DFT results

zinc aluminum telluride (ZnAl<sub>2</sub>Te<sub>4</sub>) (I-4); HSE06 with spin-orbit coupling where it matters, at 300 K; HSE06 hole DOS mass 0.72 mₑ
Li<sub>11</sub>CuMo<sub>6</sub>O<sub>24</sub> (P1), carriers: holes; HSE06 with spin-orbit coupling where it matters, at 300 K; HSE06 hole DOS mass 23.30 mₑ
Mg<sub>2</sub>TeS (P-4m2); HSE06 with spin-orbit coupling where it matters, at 300 K; HSE06 hole DOS mass 0.76 mₑ